{"compound": "glassy 49.7HfO2-42.2SiO2-8.1La2O3 (mol%)", "method": "r2SCAN+rVV10", "remark": "a learned potential made the glass", "density [g/cm³]": 6.02}
{"compound": "glassy 96.9SiO2-3.1La2O3 (mol%)", "method": "r2SCAN+rVV10", "remark": "a learned potential made the glass", "density [g/cm³]": 2.410, "Young's modulus [GPa]": 63.774, "mean coordination of the cations": 4.064, "mean bond length [Å]": 1.672, "formation energy [eV/atom]": -3.007}
{"compound": "amorphous Hf47Zr28Ta13Al12 oxide", "method": "r2SCAN+rVV10", "remark": "a learned potential made the glass", "density [g/cm³]": 7.54}
{"compound": "amorphous Zr66Hf34 oxide", "method": "r2SCAN+rVV10", "remark": "a learned potential made the glass", "density [g/cm³]": 6.93}